Simulation summary

Crystal, Symmetry, Functional, Remark, Energy of mixing from Li2S and Li2Te in the Fm-3m structure [meV/atom]
Li8TeS3, Pm-3m, r2SCAN+D3(BJ), doubtful: it includes the strain energy of another functional's geometry, 38.03